Computed values

PET-MAD-S 1.6 (machine-learned potential) run on Hf2SnS3Se3, 2D slab, -3% in-plane biaxial strain finished: energy relative to the unstrained structure = 18.81 meV per atom, average in-plane stress σ2D (+ tensile, − compressive) = -2.669 N/m
PET-OMAD-S+D3(BJ) (machine-learned potential) run on zinc-blende CuCl (F-43m), +3% uniaxial strain along [110] finished: energy relative to the unstrained structure = 0.969 meV per atom, uniaxial stress σ (positive in tension) = 0.635 GPa
PET-OMat-S (machine-learned potential) run on TiHf2NbC4 (titanium hafnium niobium carbide) (C2/m), biaxially strained by +1.6% in the (100) plane, cell otherwise fixed finished: energy relative to the unstrained structure = 10.65 meV per atom, mean in-plane stress σ∥ (positive = tensile) = 8.820 GPa
PET-OMAD-S (machine-learned potential) run on HfZrNbSe6, sheet, +0.75% biaxial strain in its plane finished: energy relative to the unstrained structure = 0.947 meV per atom, average in-plane stress σ2D (+ tensile, − compressive) = 0.535 N/m
rev-vdW-DF2 run on In7GaTeSe7 (P3m1), +4.5% shear strain between [11-20] and [1-100] finished: energy relative to the unstrained structure = 3.765 meV per atom, τ = 0.881 GPa
PBE+D3(BJ) run on beta-gallium monosulfide, -2.25% isotropic strain within the (0001) plane finished: energy relative to the unstrained structure = 10.25 meV per atom, mean in-plane stress σ∥ (positive = tensile) = -3.353 GPa
PBEsol run on brookite (titanium(IV) oxide), -1.2% isotropic strain within the (001) plane finished: energy relative to the unstrained structure = 3.293 meV per atom, mean in-plane stress σ∥ (positive = tensile) = -3.760 GPa
MACE-MPA-0 (machine-learned potential) run on fcc nickel, +1.6% [001] uniaxial strain finished: energy relative to the unstrained structure = 1.372 meV per atom, uniaxial stress σ (positive in tension) = 2.562 GPa